aqueous WO₂(OH)-OWO₂OH + H₂SO₄ reaction (W–O cleavage, WO₃ cluster model), route starting with metal binding of the new group, in 1 M pre-associated etchant with 3 extra explicit solvent waters; LC-ωPBE-D3(BJ)/SMD//B3LYP-D4 (remark: this method missed its lab check; includes the metal's uptake of water; the metal may hold too few waters; forms with a further bridge, which can be much lower, were left out); G(product complex) − G(separated reactants) at 25 °C -18.6 kJ mol⁻¹